RPBE//rev-vdW-DF2 run on atomic F adsorbate on Si-terminated t-WSi2(112) with 16.9 preadsorbed Si/nm², 1.24 nm² cell (remark: the same calculation in rev-vdW-DF2 missed its lab check on clean surfaces; the surface itself rearranges; the layer rearranges into a lower form than its reference; the layer has a lower arrangement that the search missed) finished: adsorption energy (negative values indicate binding) = -5.26 eV